ZrBaO₃ (space group No. 140), strontium substituting for zirconium (SrZr), on 1 of 8 sublattice sites by GGA-PBEsol -> total spin moment m_s of the cell 2 μ_B, maximum local spin moment 0.203 μ_B
CrBaO₄ (space group No. 141), cesium substituting for barium (CsBa), on 1 of 6 sublattice sites by GGA-PBEsol (remark: doubtful) -> total spin moment m_s of the cell 0.999 μ_B, maximum local spin moment 0.080 μ_B
FeRuBa₂O₆ (space group No. 225), nitrogen substituting for oxygen (NO), on 1 of 24 sublattice sites by r²SCAN (remark: not the ground state; doubtful: the cells may be in different spin or electronic states, so their differences needn't come from the stated change) -> total spin moment m_s of the cell 29 μ_B
ordered Ga₁.₅Al₀.₅Se₀.₅Te₂.₅ (space group No. 8), antimony substituting for selenium (SbSe), on 1 of 5 sublattice sites by LDA -> total spin moment m_s of the cell 0.980 μ_B, maximum local spin moment 0.560 μ_B
AuNi₃ (space group No. 139) by HSE12s (remark: doubtful: the run may have ended in a false, metastable or unconverged electronic or spin state) -> total spin moment m_s of the cell 16.86 μ_B, maximum local spin moment 1.353 μ_B
TiCaF₆ (space group No. 12), yttrium substituting for calcium (YCa), on 1 of 4 sublattice sites by WC -> total spin moment m_s of the cell 1 μ_B, maximum local spin moment 0.308 μ_B
orthorhombic SiSe₂, antimony substituting for silicon (SbSi), on 1 of 16 sublattice sites by r2SCAN+D3(BJ) -> total spin moment m_s of the cell 1 μ_B, maximum local spin moment 0.195 μ_B
Zn₂BeMgTe₄ (space group No. 156), antimony substituting for zinc (SbZn) (site 1 of 2), on 1 of 8 sublattice sites by WC -> total spin moment m_s of the cell 0.943 μ_B, maximum local spin moment 0.208 μ_B
InSb₂Se₃ (space group No. 164), neutral antimony monovacancy (VSb) (3-fold site), 48 atoms per supercell by MS1 (remark: doubtful) -> total spin moment m_s of the cell 1 μ_B
CdCu₂SiS₄ (space group No. 121), thallium substituting for cadmium (TlCd), on 1 of 5 sublattice sites by GGA-PBEsol -> total spin moment m_s of the cell 0.926 μ_B, maximum local spin moment 0.142 μ_B
Ga8Se3S5 (space group P1), Cl substituting for Se (site 1 of 3), 1 in 6 by MS0 (remark: doubtful: the moment doesn't fit the electron count, so bands are partly filled on this k-mesh) -> total spin moment m_s of the cell 0.779 μ_B, maximum local spin moment 0.089 μ_B
FeLa₂BaS₅ (space group No. 140), aluminum substituting for iron (AlFe), on 1 of 4 sublattice sites by r²SCAN -> total spin moment m_s of the cell 11 μ_B, maximum local spin moment 3.253 μ_B
PdK₂F₃Cl (space group No. 38), neutral palladium monovacancy (VPd), 28 atoms per supercell by vdW-DF -> total spin moment m_s of the cell 2 μ_B, maximum local spin moment 0.646 μ_B
Ga4B3As7 (space group Cm), Zn substituting for Ga (site 3 of 4), 1 in 12 by WC (remark: doubtful) -> total spin moment m_s of the cell 0.000 μ_B, maximum local spin moment 0.000 μ_B
GeAs₂Te₄ (space group No. 166), tungsten substituting for germanium (WGe), on 1 of 4 sublattice sites by r²SCAN (remark: doubtful: the moment doesn't fit the electron count, so bands are partly filled on this k-mesh) -> total spin moment m_s of the cell 3.304 μ_B, maximum local spin moment 2.228 μ_B
pseudowollastonite-type SrSiO₃, manganese substituting for silicon (MnSi) (site 2 of 2), on 1 of 6 sublattice sites by GGA-PBEsol -> total spin moment m_s of the cell 3 μ_B, maximum local spin moment 2.247 μ_B
H₄MnPO₅F (space group No. 2), chromium substituting for manganese (CrMn), on 1 of 4 sublattice sites by rVV10 -> total spin moment m_s of the cell 19 μ_B, maximum local spin moment 4.361 μ_B
cubic Y₂O₃ (space group No. 206), palladium substituting for yttrium (PdY) (site 1 of 2), on 1 of 16 sublattice sites by optPBE-vdW -> total spin moment m_s of the cell 0.999 μ_B, maximum local spin moment 0.560 μ_B
ordered In₀.₂₅Al₀.₇₅P (space group No. 115), neutral indium monovacancy (VIn), 64 atoms per supercell by GGA-PBEsol -> total spin moment m_s of the cell 0.998 μ_B, maximum local spin moment 0.103 μ_B
Co₄B₆O₁₃ (space group No. 217), fluorine substituting for oxygen (FO) (4-fold site), on 1 of 26 sublattice sites by GGA-PBEsol (remark: not the ground state) -> total spin moment m_s of the cell 23 μ_B, maximum local spin moment 2.402 μ_B
SnSi₅C₆ (space group No. 8), neutral silicon monovacancy (VSi) (site 1 of 5), 36 atoms per supercell by r²SCAN (remark: doubtful: the run may have ended in a false, metastable or unconverged electronic or spin state) -> total spin moment m_s of the cell 2 μ_B, maximum local spin moment 0.374 μ_B
CoIr₂W (space group No. 38), indium substituting for iridium (InIr) (site 3 of 3), on 1 of 16 sublattice sites by BEEF-vdW (remark: doubtful) -> total spin moment m_s of the cell 5.631 μ_B
MgBa₂F₆ (space group No. 164), oxygen substituting for fluorine (OF), on 1 of 18 sublattice sites by optB88-vdW -> total spin moment m_s of the cell 1 μ_B, maximum local spin moment 0.704 μ_B
epsilon-MoO₃, tin substituting for molybdenum (SnMo), on 1 of 8 sublattice sites by r²SCAN -> total spin moment m_s of the cell 2 μ_B, maximum local spin moment 0.860 μ_B
TiMgF₆ (space group No. 225), bismuth substituting for magnesium (BiMg), on 1 of 4 sublattice sites by GGA-PBEsol -> total spin moment m_s of the cell 1 μ_B, maximum local spin moment 0.250 μ_B
RuSrP₂O₈ (space group No. 12), nitrogen substituting for oxygen (NO) (site 1 of 3), 12.5% N doping by LDA -> total spin moment m_s of the cell 1 μ_B, maximum local spin moment 0.558 μ_B
2H-BaNiO3 (space group P63/mmc), Cr substituting for Ni, 1 in 6 by r²SCAN -> total spin moment m_s of the cell 2 μ_B, maximum local spin moment 1.630 μ_B
Cu₃PS₄ (space group No. 31), palladium substituting for copper (PdCu) (site 1 of 2), on 1 of 12 sublattice sites by r²SCAN -> total spin moment m_s of the cell 1 μ_B, maximum local spin moment 0.399 μ_B
ordered Sc₀.₇₅In₀.₂₅N (space group No. 139), silicon substituting for indium (SiIn), on 1 of 4 sublattice sites by r²SCAN (remark: doubtful) -> total spin moment m_s of the cell 0.333 μ_B, maximum local spin moment 0.049 μ_B
In₂Cs₄SeCl₉ (space group No. 8), two solute atoms far from each other by SCAN -> total spin moment m_s of the cell 2 μ_B, maximum local spin moment 0.542 μ_B
CrNb₅CN₅ (space group No. 6), titanium substituting for niobium (TiNb) (site 2 of 5), on 1 of 10 sublattice sites by HISS (remark: not the ground state) -> total spin moment m_s of the cell 5.937 μ_B, maximum local spin moment 3.104 μ_B
Ga₄SrO₇ (space group No. 15), titanium substituting for gallium (TiGa) (site 1 of 2), on 1 of 8 sublattice sites by LDA (remark: doubtful: the moment doesn't fit the electron count, so bands are partly filled on this k-mesh) -> total spin moment m_s of the cell 0.735 μ_B, maximum local spin moment 0.554 μ_B